- H_O (one H on an O site) in amorphous In₂O₃, Fermi level at the conduction band minimum, against ½O2 and ½H2: HSE06 (relaxed in HSE06) (remark: a learned potential made the glass; not checked against measurements; only 7 of 21 sites gave a value; some of its traps are shallow in r2SCAN, and may ionise in a larger cell) standard deviation over sites of the formation energy (charge -1) 0.47 eV
- bare monoclinic HfO2(-111), one impact of a neutral 50 eV Ar atom, incident along the normal, on a line that passes 0.80 Å from O 1.2 Å below the top and 1.59 Å from Hf 1.2 Å below the top, slab at 0 K, at the moment of the greatest force on the projectile: PBEsol on r2SCAN geometries (remark: not checked against measurements; one trajectory, not a mean) potential energy (relative to the slab at rest and the projectile far away) 20.22 eV
- H at the (11-21)[1-100] symmetric tilt grain boundary in hcp Ru, one solute atom per 0.84 nm²: DFT-PBEsol (remark: only its sign in r2SCAN was checked against measurements) Rice-Wang change in the work of separation per solute atom (negative if embrittling) (solute at its most stable site on either fracture surface) -0.92 eV
- dissociative electron ionisation of an isolated TeCl₂ molecule giving neutral TeCl, Cl⁺ and 2 outgoing electrons: CCSD(T)//ωB97X-D3(BJ) (remark: not checked against measurements) thermochemical threshold energy at 0 K 15.40 eV
- perovskite-type SrTiO₃/CaTiO₃ superlattice with (001) interfaces, 1 and 1 cation planes in turn, stress-free, space group Pmc21: r2SCAN+rVV10 (remark: not checked against measurements) mean bond length of Sr 2.661 Å, shortest bond of Sr 2.480 Å, effective coordination number of Sr 9.8, largest displacement of Sr from its ideal site 0.04 Å, mean bond length of Ca 2.540 Å, shortest bond of Ca 2.406 Å
- non-crystalline SiO₂ carrying 4.1 OH per nm² of surface, O atom (bonded to C and Hf, and to Si of the surface) of intact adsorbed Hf(OMe)4, coverage 0.69 per nm²: r2SCAN ΔSCF on r2SCAN+rVV10 geometries (remark: not checked against measurements; one small patch, and a learned potential made the glass; the surface is metastable, as it has a lower form) core-level O 1s binding-energy shift (relative to O bonded to C and Hf in gaseous Hf(OMe)4) 1.13 eV, initial-state part of the O 1s shift (relative to O bonded to C and Hf in gaseous Hf(OMe)4) 1.78 eV, final-state (screening) part of the O 1s shift (relative to O bonded to C and Hf in gaseous Hf(OMe)4) -0.65 eV
- iridium (111) surface, bare before adsorption, with 5.2 × 10¹⁴ N atoms/cm² adsorbed, removal of one surface atom as Ir(g), 0.76 nm² cell: r2SCAN+rVV10 (remark: not checked against measurements; an upper bound) removal energy (at the easiest site found, with any ligands taken from the surface) 8.94 eV
- the reaction MoCp(CO)2(NO)* → MoCp(CO)2* + NO* on Mo(110): optB88-vdW//rev-vdW-DF2 (remark: this method puts whole depositions too far uphill) reaction energy (each species adsorbed separately) -0.37 eV
- Co(acac) adsorbed on Si-terminated CoSi2(111), acac: acetylacetonate: rev-vdW-DF2 (remark: this method missed its lab check) formation energy (against Co(s), CH4(g), H2O(g) and H2(g)) 4.15 eV
- ZrSi₂ (zirconium disilicide) (Cmcm), cobalt-for-silicon substitution, the 4c Si site whose nearest neighbor is Si at 2.60 Å: DFT-PBEsol (remark: it's magnetic in only some functionals) local magnetic moment of the Co defect atom along the cell's 0.00 μB
- cubic yttrium(III) oxide, vacancy on the yttrium sublattice, charge 0, spin 1/2, on the Y site with 6 O at a mean 2.28 Å, about C2 symmetry: r2SCAN on HSE06 geometries net spin on all the O atoms 1.00 electrons, net spin on all the Y atoms -0.01 electrons
- AbA BaC-stacked antiparallel heterobilayer of MgCl₂ on H-MoTe₂, sites lettered from the bottom, anions in capitals, strained to a common lattice: rev-vdW-DF2 (remark: not checked against measurements) electrostatic potential step (vacuum above minus below) 167.2 mV, interlayer shear mode of rigid layers 16.5 cm-1, interlayer breathing mode of rigid layers 34.4 cm-1
- the gas-phase dissociative ionization e⁻ + Si(iPr)Cl2 → Si(iPr)Cl⁺ + Cl + 2 e⁻: r2SCAN-D4//ωB97X-D3(BJ) (remark: not checked against measurements) thermochemical threshold energy at 0 K 11.61 eV
- reactant complex of the gas-phase ligand exchange Rh(CH2CHCHCH2)Cp + AlCl3 → Rh(CH2CHCHCH2)Cl + AlCpCl2, singlet: PBE0-D3(BJ)//ωB97X-D3(BJ) (remark: not checked against measurements) enthalpy at 298 K relative to the separated reactants -114.2 kJ/mol
- MoCl adsorbed on Mo/N-terminated β-Mo2N(001): rev-vdW-DF2 net Bader charge on the adsorbate -0.16 e, work function change on adsorption (one adsorbate per 1.08 nm²) 0.74 eV, highest harmonic wavenumber of the adsorbate 386 cm-1
- amorphous Al2O3 with 7.2 OH per nm², isopropoxodimethylaluminium adsorbed on a full inhibitor layer of aniline (bound by aniline + OH* → C6H6N* + H2O; 4.5 per nm²), less one molecule per cell,, 1.11 nm² cell: transition-state theory on HSE06-D3(BJ)//r2SCAN+rVV10 (remark: not checked against measurements; one patch of a glass that a learned potential made; the slab has a lower form; with estimated vibrations) log10 of the rate constant of molecular desorption in s⁻¹ (150 °C) 11.3